First-principles data

With DFT (PBEsol), we obtain for Li1 Ni5 (space group R32) (ferromagnetic (10-10) planes stacked antiferromagnetically) a volume of 10 Å³/atom. With r2SCAN meta-GGA, we obtain for Ni5 Ru4 (space group I4/m) (remark: doubtful) a volume of 12 Å³/atom.